First-principles data

molybdenum (Mo) (space group Im-3m), kink in a step parallel to the [-111] direction on the (211) facet, unreconstructed, obtained from the kinked (15 5 8) and (15 7 10) surfaces (d_kink = 8.1 Å, L_terrace = 10.6, 11.6 Å), two-kink average
functional: GGA-PBEsol
remark: the same calculation in r2SCAN+rVV10 missed its lab check; not converged with the slab's thickness or the k-mesh
kink formation energy E_k: 280 meV
average thermal kink spacing estimated at 25 °C for non-interacting kinks: 7200 nm
average thermal kink spacing estimated at 200 °C for non-interacting kinks: 130 nm
average thermal kink spacing estimated at 400 °C for non-interacting kinks: 17 nm